Simulation summary

r2SCAN+D3(BJ) run on In₂SeS, nanosheet (remark: doubtful) finished: ionisation energy = 6.53 eV
LDA run on Zn₂NBr, nanosheet, -2% biaxial strain in its plane (remark: doubtful) finished: ionisation energy = 3.86 eV
MS2 run on MoTe₂ (molybdenum ditelluride), nanosheet finished: ionisation energy = 5.01 eV
PBEsol run on SnGeO4, sheet, +1.6% uniaxial strain along a shortest lattice vector, other dimensions held finished: ionisation energy = 8.37 eV
r2SCAN run on BaSiCS, sheet, on the lattice of PbSiCS (remark: doubtful) finished: ionisation energy = 4.87 eV
r2SCAN run on CdBr2, sheet finished: ionisation energy = 7.64 eV
PBE+D3(BJ) run on SnBiSbTe₄, nanosheet (remark: doubtful) finished: ionisation energy = 4.93 eV
LDA run on Zr₂SSe₃, nanosheet, on the lattice of Sn2SSe3 (remark: doubtful) finished: ionisation energy = 5.92 eV